Calculated properties

Crystal	Symmetry	System	Theory	Result
ordered Hf0.5Zr0.5O2	P-4m2	+1.6% biaxial strain in the (001) plane	GGA-PBE	lattice constant a 3.663 Å; lattice constant c 5.223 Å; density 7.906 g/cm³; mean distance to the nearest neighbour 2.087 Å; shortest distance from Hf to its first shell of neighbours 2.082 Å; longest distance from Hf to its first shell of neighbours 2.082 Å
dolomite-type SrB2SnO6	R-3	+3% biaxial strain in the (0001) plane	GGA-PBEsol	computed smallest direct gap 3.695 eV